{"compound": "m-ZrO2", "system": "Nb_Zr-Vac_O, charge -1, spin 1, on the O site with 4 Zr at a mean 2.21 Å, about C1 symmetry, nucleus: Zr with 7 O at 2.05 to 2.29 Å, 3.43 Å from the atom with the most spin", "method": "DD-PBE0 on HSE06 geometries", "remark": "hardly checked against measurements for such a metal; the isotropic part lacks core polarization", "axial hyperfine parameter b of ⁹¹Zr (defined by A∥ = a + 2b) [MHz]": 0.23}